Computed values

## brownmillerite In<sub>2</sub>Sr<sub>2</sub>O<sub>5</sub> (space group Ima2, No. 46)
r2SCAN results
computed energy band gap: 1.47 eV

## Bi<sub>2</sub>Si<sub>3</sub>O<sub>9</sub> (space group P6<sub>3</sub>/m, No. 176)
r2SCAN0 results
computed energy band gap: 6.42 eV

## carbon dioxide (space group Pa-3, No. 205)
HSE06 results
computed energy band gap: 8.53 eV

## Zr<sub>7</sub>Ca<sub>2</sub>O<sub>16</sub> (space group R-3, No. 148)
HSE06 results
computed energy band gap: 5.49 eV